At the r2SCAN on r2SCAN+rVV10 geometries level, substitutional Al_Hf defect at the (010) 180° domain wall of Pca2_1 HfO2 (tetragonal pattern kept, polar layers in register, -2% biaxial strain transverse to the polar axis, charge -1, defect at (0, 0, 0) (non-polar parent cell), 1 defect per 52 Å² of wall, path with O staying inside its cation tetrahedron) (remark: not checked against measurements) shows an activation energy for motion of an equal area of pristine domain wall of 0.190 eV.
At the r2SCAN on r2SCAN+rVV10 geometries level, Si in place of Hf at the 180° domain wall on (010) in polar orthorhombic (Pca21) Hf0.5Zr0.5O2 (with the tetragonal pattern reversed and the polar layers in register, which is locally Pbca, cations ordered in planes that alternate along c, at +1% biaxial strain across the polar axis, charge 0, defect at (0, 0, 0) of the non-polar parent's cell, one defect per 53 Å² of wall, wall moving with oxygen crossing the cation plane) (remark: not checked against measurements) shows an activation energy for motion of an equal area of pristine domain wall of 0.820 eV.
According to LDA on r2SCAN+rVV10 geometries, wurtzite GaN with Ti replacing Ga at the 180° domain wall on (21-30) (stepped IDB* (a kink each 2½ cells), propagating through movement of those kinks, net defect charge +1, one defect in each 87 Å² of wall) (remark: not checked against measurements) has an activation energy for motion of an equal area of pristine domain wall of 1.146 eV.